r2SCAN+SOC run on (0001) Mg3Hf3Zr surface (space group P63/m, hexagonal), 9.9 Å film finished: WF = 4.1 eV
PBEsol run on ThSe (space group Pm-3m), (110) surface, 20.4 Å film finished: WF = 2.7 eV
MS-PBEl run on (111) Ag3Te surface (space group Pm-3m, cubic), 9.8 Å film finished: WF = 4.4 eV
r2SCAN+rVV10 run on (010) Y6PSe3S2 surface (space group C2/m, monoclinic), 17.7 Å film finished: WF = 2.6 eV
SOGGA run on YAgSn, (10-10) film, about 8 Å thick, with Au for the outermost Ag finished: WF = 4.6 eV
LDA run on WIr (space group P4/mmm), (110) surface, 11.7 Å film finished: WF = 5.0 eV
r2SCAN+D3(BJ) run on SnHgSe2 (space group R3m, rhombohedral), freestanding sheet, 2 layers (remark: doubtful) finished: WF = 4.2 eV
LDA run on TaMoS3Te (space group P2/m, monoclinic), freestanding sheet, 3 layers (remark: doubtful) finished: WF = 5.1 eV